When In3Ga5As7Sb (#6) (with the lattice vectors of In3Ga5P7Sb) is calculated with GGA-PBEsol (remark: doubtful), the extinction coefficient at 589 nm is 0.912.

We ran GGA-PBEsol on NbCo2Sn (#225) (remark: doubtful: two programs disagree under PBEsol) and found that its extinction coefficient at 589 nm is 2.821.

When SrCaTe4 (#125) is calculated with GGA-PBEsol (remark: doubtful: two programs disagree under PBEsol), the extinction coefficient at 589 nm is 1.315.

We ran MVS on Al4GaN4As (#119) (uniaxial strain ε = +3% along [001]) and found that its extinction coefficient at 589 nm is 0.193, its refractive index at 193 nm is 3.014 and its extinction coefficient at 193 nm is 1.750.

We ran HSE on Zn8SeTe7 (#25) (shear strain of +1.2% between the [100] and [001] directions) (remark: doubtful) and found that its extinction coefficient at 589 nm is 0.017 and its extinction coefficient at 193 nm is 2.193.

When 4H-germanium (shear strain of +3% between the [11-20] and [1-100] directions) is calculated with AM05, the extinction coefficient at 589 nm is 1.843, the refractive index at 193 nm is 0.830 and the extinction coefficient at 193 nm is 2.602. When unstrained Ge (Fd-3m) is measured, the refractive index is 4 (rounded).

When VGe2 (P6222) is calculated with r²SCAN (remark: doubtful: two programs disagree under PBEsol), the extinction coefficient at 589 nm is 3.023.

We ran GGA-PBEsol on YFeGa (P4/nmm) (+2% biaxial strain in the (110) plane) (remark: doubtful: two programs disagree under PBEsol) and found that its extinction coefficient at 589 nm is 2.698.

When Mn5Co (#189) is calculated with r²SCAN (remark: doubtful: two programs disagree under PBEsol), the extinction coefficient at 589 nm is 5.830, the refractive index at 193 nm is 0.686 and the extinction coefficient at 193 nm is 2.120.

We ran MS-B86bl on AgSnTlS3 (#63) (+1.6% (001) biaxial strain) (remark: doubtful) and found that its extinction coefficient at 589 nm is 0.616.

When Pb4SSe2Te (#69) is calculated with GGA-PBEsol (remark: doubtful), the extinction coefficient at 589 nm is 3.697.

When Ag4C4N4Te3S (#6) (+1.5% (001) biaxial strain) is calculated with GW (G0W0 from HSE06) (remark: doubtful), the extinction coefficient at 589 nm is 0.000.

We ran revTPSS on Sr2HgGe (#225) (remark: doubtful) and found that its extinction coefficient at 589 nm is 3.785 and its extinction coefficient at 193 nm is 1.466.

When W3CrO12 (#107) is calculated with GGA-PBEsol (remark: doubtful), the extinction coefficient at 589 nm is 1.166.

We ran r²SCAN+rVV10 on Sn2TiSe3Te3 (P3m1) (remark: doubtful) and found that its extinction coefficient at 589 nm is 1.347.

When CaYPd4Si2P2 (#99) (uniaxial strain ε = +3% along [110]) is calculated with SG4 (remark: doubtful), the extinction coefficient at 589 nm is 2.614.

We ran r²SCAN+D4 on Ag3CuS2 (#88) (+1.6% (001) biaxial strain) (remark: doubtful) and found that its extinction coefficient at 589 nm is 0.456.

When AgAuSiSSe2 (#4) is calculated with SOGGA11-X (remark: doubtful: the cells may differ in a second way, such as a distortion that only some of them made, so their differences needn't come from the stated change), the extinction coefficient at 589 nm is 0.000.

When ZnMoF6 (#148) is calculated with GGA-PBEsol (remark: doubtful), the extinction coefficient at 589 nm is 0.001 and the extinction coefficient at 193 nm is 0.594.

We ran r²SCAN on AgGaSO (#7) (ordered, space group P1, 50% unlike pairs) (remark: doubtful) and found that its extinction coefficient at 589 nm is 0.176.

We ran GGA-PBEsol on Cd4ZnS5 (#119) (-1.6% (001) biaxial strain) (remark: doubtful) and found that its extinction coefficient at 589 nm is 0.264.

We ran r²SCAN on CaNi2As2 (#129) (remark: doubtful) and found that its extinction coefficient at 589 nm is 2.507.

When carbon dioxide (#166) is calculated with DD-PBE0, the extinction coefficient at 589 nm is 0.000 and the extinction coefficient at 193 nm is 0.000.

When Hf2Pt3Si4 (P-3m1) is calculated with GGA-PBEsol (remark: doubtful: two programs disagree under PBEsol), the extinction coefficient at 589 nm is 2.377 and the refractive index at 193 nm is 2.261.

We ran EV93 on W3ReO12 (#107) (remark: doubtful) and found that its extinction coefficient at 589 nm is 0.136.

When CaCu2As2 (#129) is calculated with r²SCAN+rVV10 (remark: doubtful), the extinction coefficient at 589 nm is 1.297.

We ran HSE on InGa3PSb3 (#38) (-3% (100) biaxial strain) (remark: doubtful) and found that its extinction coefficient at 589 nm is 0.514.

We ran r²SCAN on Ga4AlP2As3 (Imm2) (-1.2% biaxial strain in the (010) plane) (remark: doubtful) and found that its extinction coefficient at 589 nm is 0.090.

When In4AlP4Sb (Imm2) (+1.5% biaxial strain in the (001) plane) is calculated with GGA-PBEsol (remark: doubtful), the extinction coefficient at 589 nm is 0.794.

When orthorhombic germanium(II) sulfide is calculated with r²SCAN+rVV10 (remark: doubtful), the extinction coefficient at 589 nm is 0.367.

We ran HSE on Au2CdGeS4 (Pmn21) (on the lattice of Ag2CdGeS4) (remark: doubtful) and found that its extinction coefficient at 589 nm is 0.000.

We ran GGA-PBEsol on MoW2Al6 (C222) (remark: doubtful: two programs disagree under PBEsol) and found that its extinction coefficient at 589 nm is 2.389.